When F-decorated O vacancy near the interface of amorphous HfO2 on amorphous SiO2 (1.2 Å into the amorphous HfO2 from interface 1) is calculated with HISS (remark: one site in one model; shallow levels aren't counted; includes a wider rearrangement of the stack), the q for E_VBM ≤ EF ≤ E_CBM in a-HfO2 is 1 e.